Calculated properties

Crystal & Space group & System & Theory & Remark & Result \\
\hline
MoW$_2$N$_3$ & P$\bar{6}$m2, no. 187 & (11$\bar{2}$0) surface plane, 4.3 Å film & SevenNet-l3i5 (machine-learned potential) & - & specific surface energy 1.63 J/m² \\
TiGeSi & Imm2, no. 44 & (010) surface plane, 8.7 Å film & DFT (LDA) & doubtful: it includes the strain energy of another functional's geometry & specific surface energy 1.85 J/m² \\
BaCuP & P63/mmc & neutral H interstitial, 24-atom cell & DFT (LDA) & - & N(E) within ~0.4 eV of E$_F$ 0.241 states/eV per atom \\
WVLi$_2$O$_4$ & P$\bar{1}$, no. 2 & - & DFT (r2SCAN) & - & a 2.774 Å; cell length b 4.758 Å; c-axis length 5.463 Å; density 7.521 g cm⁻³; mean nearest-neighbour (NN) spacing 2.035 Å; average bond length from W to its 6 closest atoms 2.092 Å \\
1T-VTe2 & P-3m1 & sheet, 1 layer & PBE+D3(BJ) & - & N(E) within ~0.2 eV of E$_F$ 0.617 states/eV per atom; spin polarization around the Fermi energy -18.67 %; max. atomic spin moment m$_s$ 0.750 Bohr magnetons \\
FeNiB2 & P21/m & - & DFT (r2SCAN) & - & calculated VBM–CBM gap 0.00 eV \\
CsCNO & Pnma, no. 62 & - & SCAN & - & calculated minimum direct band gap 4.972 eV \\
Sc2Ni2SnTe & R3m & neutral Sc vacancy (site 1 of 2), 24-atom cell, from the pure elements & DFT (PBEsol) & - & defect formation enthalpy ΔH$_f$ 3.29 eV \\
SrEuO$_2$ & P4/mmm, no. 123 & (110) surface plane, 7.7 Å film & DFT (r2SCAN) & doubtful: it includes the strain energy of another functional's geometry & specific surface energy 0.63 J/m² \\
CoSc$_3$C$_4$ & Immm, no. 71 & (100) surface plane, 5.1 Å film & CHGNet 0.3.0 (machine-learned potential) & - & specific surface energy 1.26 J/m² \\
SnFe$_3$ & Fm$\bar{3}$m, no. 225 & (110) surface plane, 8.4 Å film & DFT (PBEsol) & - & N(E) within ~0.2 eV of E$_F$ 0.928 states/eV per atom; spin polarization around the Fermi energy -50.23 %; max. atomic spin moment m$_s$ 2.598 Bohr magnetons \\
AuLa & Cmcm, no. 63 & Zr$_\text{La}$, 1 in 12 & DFT (r2SCAN) & - & substitutional energy 1.23 eV \\
Li2TaNbO6 & R-3 & - & DFT (PBEsol) & - & incompressibility 149 GPa \\
InGa3Sb4 & P-43m & - & DFT (LDA) & - & volume per atom 29.0 A^3/atom \\
MnNiCl2Br2 & C2/m & sheet, 2 layers & rVV10 & - & valence band maximum below the vacuum level 5.92 eV \\
AlCuTe$_2$ & R$\bar{3}$m, no. 166 & (11$\bar{2}$0) surface plane, 5.9 Å film & DFT (PBEsol) & - & mean nearest-neighbour (NN) spacing 2.691 Å; film thickness measured between the outermost atomic centers 3.909 Å; min. internuclear distance 2.608 Å \\
Ti3CN2 & P-3m1 & (10-10) surface, 10.4 Å film & DFT (PBEsol) & - & N(E) within ~0.2 eV of E$_F$ 0.388 states/eV per atom \\
WNbGe$_2$Si$_2$ & - & film with its surfaces parallel to the (100) planes, about 12 Å thick (on the ordered crystal's own axes) & DFT (PBEsol) & - & N(E) within ~0.2 eV of E$_F$ 0.567 states/eV per atom \\
ZnSiN$_2$ & R3m, no. 160 & (11$\bar{2}$0) surface plane, 4.6 Å film & HSE06@PBE & - & valence band maximum below the vacuum level 6.56 eV \\
TaTi & Cmmm, no. 65 & (010) surface plane, 6.9 Å film & RPBE & - & N(E) within ~0.2 eV of E$_F$ 1.727 states/eV per atom \\
TiSnO4 & Pmn21 & (100) surface, 6.2 Å film & PBEsol+U & - & E$_{vac}$ − E$_{CBM}$ 5.03 eV \\
Rh$_6$LuLaB$_4$ & P6/mmm, no. 191 & neutral V$_\text{B}$ (site 2 of 2), 36-atom cell & DFT (r2SCAN) & - & mean outward displacement of first-shell atoms from the defect site 0.114 Å; greatest distance moved by any host atom 0.135 Å \\
CrSi$_2$ & I4/mmm, no. 139 & Ta$_\text{Cr}$, 1 in 9 & SevenNet-l3i5 (machine-learned potential) & - & substitutional energy 1.02 eV \\
Cu$_4$LaCaGe$_4$ & C2/m, no. 12 & (010) surface plane, 8.4 Å film & PET-OMAD-S (machine-learned potential) & - & specific surface energy 1.15 J/m² \\